Q: What does HSE06 give for ordered Hg₀.₇₅Zn₀.₂₅Te (I-42m, No. 121)?
A: The theoretical band gap is 0.5 eV.

Task: estimate the HSE06 result for Na3LiGa4Si8O24 (P2).
Answer: theoretical band gap 6.4 eV

Q: What does r2SCAN give for Ti₂ScN₂ (R-3m, No. 166)?
A: The theoretical band gap is 0.0 eV.

Task: estimate the HSE06 result for chalcopyrite AlCuTe₂.
Answer: theoretical band gap 2.2 eV
As measured, it has a band gap of 2.06 eV.

Q: What does HSE06 give for orthorhombic Mo₃Sc₂O₁₂?
A: The theoretical band gap is 5.2 eV.

Q: What does HSE06 give for GaAlCl4 (P21/c)?
A: The theoretical band gap is 5.5 eV.

Task: estimate the r2SCAN result for Sr2Ti6O13 (C2/m).
Answer: theoretical band gap 0.1 eV

Q: What does HSE06 give for CuC3N3H5SBr (P21/c)?
A: The theoretical band gap is 3.6 eV.

Q: What does r2SCAN give for Al₉Co₃Nd₂ (Cmcm, No. 63) (remark: 4f levels left out)?
A: The theoretical band gap is 0.0 eV.

Q: What does r2SCAN+rVV10 give for BiPr₄Te₃ (I4/mmm, No. 139) (remark: 4f levels left out)?
A: The theoretical band gap is 0.0 eV.

Q: What does G0W0 with spin-orbit coupling give for alpha-NbO2 (I41/a)?
A: The theoretical band gap is 1.2 eV.
Experiment gives it a band gap of 0.88 eV.

Q: What does r2SCAN give for Sc2Cu3Si (P63/mmc)?
A: The theoretical band gap is 0.0 eV.